Calculated properties

With r²SCAN, we obtain for BaSr2As2 (0001) (space group P-3m1) (remark: on (0001), N next to Sr, H to As) a r2SCAN energy of NH3 fragments coadsorbed on neighboring sites of -0.09 eV.

Calculations on TiMoGa6 (space group Cmcm) with r²SCAN yield a ΔHf of -0.19 eV per atom.